Crystal	Symmetry	Method	Result
ScMnPt2	P4/mmm	r2SCAN meta-GGA	magnetic moment 0.00 μB per atom
Au4Be3	I4/mmm	r2SCAN meta-GGA	resistivity at 300 K of a square wire 8 nm wide in r2SCAN 19.5 μΩ cm